Simulation summary

HSE06 predicts that B substituting for Al adjacent to Mg substituting for Al (BAl–MgAl) in w-AlN (charge +1, spin 1, about Cs symmetry, nucleus: Al with 4 N at 1.87 to 1.91 Å, 5.88 Å from the atom with the most spin, mean of 2 alike) (remark: the isotropic part lacks core polarization) has an isotropic ²⁷Al hyperfine coupling a of -12.7 MHz and an axial ²⁷Al hyperfine coupling b (A∥ = a + 2b) of 0.48 MHz.